Computed values

compound	space group	system	theory	density of states within about 0.2 eV of the Fermi energy [states/eV per atom]
Hf2Zr2CN	Cmmm	(100) surface, 3.8 Å film	GAM	1.077
Pd5ZrSc4(110)	P4/mmm	4.6 Å thick layer	DFT (r2SCAN)	0.840